First-principles data

## La₁₀Ga₃As₃ (space group No. 189)
r²SCAN results
As quadrupolar coupling constant C_Q (absolute value): 49.8 MHz
highest zero-field quadrupole resonance frequency of the As nuclei: 26.4 MHz

## V6MnSi (space group Pm-3)
r²SCAN results
DOS(E_F): 0.68 per eV per atom

## LiLa4AlO8 (space group Cmmm)
r²SCAN results
average electron effective mass: 0.57 m_0

## Cs₃SbCl₂F₆ (space group No. 12)
r²SCAN results
formation enthalpy: -2.56 eV/atom

## Cu6TaNbSe8 (space group F-43m)
r²SCAN results
3d-projected electron count per Cu site in the occupied bands: 9.7
occupied Cu 3d band center relative to the valence band maximum: -2.17 eV
5d-projected electron count per Ta site in the occupied bands: 4.0
4d-projected electron count per Nb site in the occupied bands: 4.2
occupied Nb 4d band center relative to the valence band maximum: -3.13 eV
4p-projected electron count per Se site in the occupied bands: 4.6

## BaGa2GeO6 (space group C2/c)
r²SCAN results
calculated VBM–CBM gap: 3.15 eV

## LaY₂Pd₂Al₇ (space group No. 166)
r²SCAN results
reflectivity at 450 nm: 53 %
reflectivity at 550 nm: 52 %
reflectivity at 633 nm: 52 %
reflectivity at 650 nm: 51 %

## RbCuWS₄ (space group No. 11)
r2SCAN+rVV10 results
average volume per atom: 25.4 Å³/atom

## Zr₆ON (space group No. 163)
r²SCAN results
ε_2^inter(3 eV): 13
ε_2^inter(5 eV): 7.8

## C₁₁H₁₁ClN₂O₆S (space group No. 2)
r2SCAN+rVV10 results
nearest-neighbour H–N distance: 1.02 Å
nearest-neighbour C–H distance: 1.08 Å
nearest-neighbour C–N distance: 1.35 Å
closest C–C contact distance: 1.37 Å
nearest-neighbour O–Cl distance: 1.44 Å
nearest-neighbour O–S distance: 1.44 Å

## UNbO₅ (space group No. 17)
HSE06 results
size of the largest magnetic moment inside any uranium atomic sphere: 0.86 μB

## SmHS (space group No. 187)
r2SCAN shifted to the HSE06 gap results
remark: 4f levels left out
calculated optical absorption onset relative to E_g: 0.58 eV
direct optical absorption onset E_onset at 10 μm⁻¹: 3.96 eV
coefficient of direct absorption for 589 nm light: 0.00 per μm
maximum theoretical PV efficiency for a 0.5-micrometer-thick absorber (direct absorption only): 3.0 %

## K₂ScHBr₆ (space group No. 2)
r2SCAN+rVV10 results
3p-projected electron count per K site in the occupied bands: 6.0
occupied K 3p band center relative to the valence band maximum: -12.09 eV
3d-projected electron count per Sc site in the occupied bands: 1.5
1s-projected electron count per H site in the occupied bands: 0.6
occupied H 1s band center relative to the valence band maximum: -5.45 eV
4p-projected electron count per Br site in the occupied bands: 5.5

## La3Rh2Ga4 (space group C2/m)
r²SCAN results
unscreened Drude plasma frequency ħω_p: 2.66 eV
minimum unscreened plasma energy over polarizations: 2.31 eV
lowest-energy plasmon: 12.86 eV
plasmonic quality factor −ε_1/ε_2 at 633 nm: 0.13
solar-weighted absorptance of an optically thick sample: 43 %
daylight transmittance of a 10 nm film: 28 %

## Y₅ScAg₄ (space group No. 123)
r²SCAN results
nearest-neighbour Y–Ag distance: 3.12 Å
nearest-neighbour Y–Sc distance: 3.47 Å

## YbAlPO (space group No. 26)
r2SCAN shifted to the HSE06 gap results
refractive index n (λ → ∞): 2.79
electronic dielectric constant: 7.78
real refractive index (589 nm): 2.92
long-wavelength refractive-index anisotropy: 0.248
birefringence at 589 nm: 0.418
direct optical absorption onset E_onset at 1 μm⁻¹: 1.60 eV

## Zr₄GaSn (space group No. 124)
r²SCAN results
mean atoms-in-molecules (AIM) basin volume for Zr: 19.9 Å³
mean atoms-in-molecules (AIM) basin volume for Ga: 23.1 Å³
mean atoms-in-molecules (AIM) basin volume for Sn: 27.2 Å³

## SrMg₅Si₃ (space group No. 63)
r²SCAN results
interband transition threshold: 0.88 eV
solar-weighted absorptance of an optically thick sample: 50 %
daylight transmittance of a 10 nm film: 14 %
energy width ΔE of the hyperbolic window: 0.00 eV
avg. Im ε_inter for λ from 800 to 2500 nm: 3.4

## AgTiTe₃ (space group No. 11)
r2SCAN+rVV10 results
Ag-4d N(E_F) per eV per Ag atom: 0.11
Ti-3d N(E_F) per eV per Ti atom: 0.36
Te-5s N(E_F) per eV per Te atom: 0.008
Te-5p N(E_F) per eV per Te atom: 0.39

## LaRhSi3 (space group I4mm)
r²SCAN results
La-5d N(E_F) per eV per La atom: 0.29
La-4f N(E_F) per eV per La atom: 0.11
Rh-4d N(E_F) per eV per Rh atom: 0.31
Si-3p N(E_F) per eV per Si atom: 0.26

## Bi4AuTe7 (space group P-3m1)
r2SCAN+rVV10 results
nearest-neighbour Au–Te distance: 2.92 Å
nearest-neighbour Bi–Te distance: 3.05 Å

## CsPb(CO₃)₂ (space group No. 15)
r²SCAN results
ε_2^inter(3 eV): 1.3
ε_2^inter(5 eV): 0.29

## Pr(HCO₂)₃ (space group No. 160)
HSE06 results
remark: 4f levels left out
calculated VBM–CBM gap: 6.08 eV

## C7H6O5 (space group P21/c)
r2SCAN+rVV10 results
⟨q_Bader⟩(C): 0.48 e
⟨q_Bader⟩(H): 0.46 e
⟨q_Bader⟩(O): -1.23 e